PBEsol ΔSCF on r²SCAN geometries run on α-aluminum oxide in R-3c, No. 167, C_O-Zr_Al associate, charge -1, atom: Al with 1 C at 1.86 Å and 5 O at 1.88 to 2.06 Å, 1.9 Å from the defect (remark: such values missed their lab check, which had only other elements) finished: core-level Al 2p binding-energy shift (relative to the perfect crystal) = -1.52 eV